S at the Σ7 (321)[-111] symmetric tilt grain boundary in fcc Cu, substituting for Cu, 1.05 solute atoms per nm² by r²SCAN → nearest-neighbour S–Cu spacing (minimum) 2.29 angstrom, net Bader charge of the S solute atom -0.81 e, normal expansion relative to the clean grain boundary 0.00 angstrom